formula; symmetry; system; theory; remark; result
tetragonal Sr₂Pd₃Sb₄; P4̄m2, No. 115; -; HSE06; -; calculated bandgap 0.00 eV
monoclinic Ca₃Zn₂As₄; C2/m, No. 12; -; PBEsol; -; θ_D from elastic constants 322.4 K
trigonal TaW₃SSe₇; P3m1, No. 156; -; r²SCAN+D3(BJ); -; near-Fermi-level density of states (DOS, window half-width ≈ 0.4 eV) 0.197 states/eV per atom
BiVO3; R3c; on the lattice of BiNiO3; PBEsol; -; magnetic moment 0.40 μB/atom
monoclinic InGaAlSb₃; Cm, No. 8; -1.5% [001] uniaxial strain; TPSSh; doubtful: the k-mesh, or the interpolation on it, may be too coarse; calculated bandgap 0.92 eV
cubic Ru₃Ga; Pm3̄m, No. 221; -; PBEsol; -; "C44 79.48 GPa; Voigt-Reuss-Hill Poisson ratio ν_VRH 0.405; v_L (polycrystal) 5.476 km/s; speed of sound (shear waves, polycrystal) 2.192 km/s; θ_D from elastic constants 309.9 K"
orthorhombic ordered Mg₀.₄Zn₀.₆S₀.₄Se₀.₆; Imm2, No. 44; +1% (010) biaxial strain; PET-OMat-S (machine-learned potential); -; "strain energy per atom 1.512 meV atom⁻¹; average in-plane normal stress (+ tensile, − compressive) 1.021 GPa"
tetragonal Sc₄RuIr; I422, No. 97; at 4 GPa; PBEsol; -; "near-Fermi-level density of states (DOS, window half-width ≈ 0.2 eV) 0.988 states/eV per atom; arithmetic mean of the Voigt and Reuss shear moduli 34.22 GPa; Young's modulus (Voigt–Reuss–Hill average) 93.94 GPa; C11 180.2 GPa; C12 112.6 GPa; C13 75.69 GPa"
tetragonal HfPdCu; I4mm, No. 107; -1.5% (110) biaxial strain; r2SCAN; -; "lattice parameter a 3.369 angstrom; cell length c 8.234 angstrom; ρ 12.39 g/cm^3; average nearest-neighbor distance 2.721 angstrom; shortest Hf–X distance (X in the first shell) 2.725 angstrom; distance from Hf to its farthest first-shell neighbor 2.778 angstrom"
cubic Cs₂CeI₆; Fm3̄m, No. 225; -; PET-OMat-S (machine-learned potential); -; E_f -1.54 eV per atom
orthorhombic Rb₂I₃BrF₂; Amm2, No. 38; 0% unlike-species pairs, Amm2 ordering; r2SCAN; -; ΔE relative to the I4mm configuration 24.54 meV atom⁻¹
tetragonal MgCu₂F₁₂; P4̄m2, No. 115; at 2 GPa; r²SCAN+rVV10; -; calculated bandgap 0.37 eV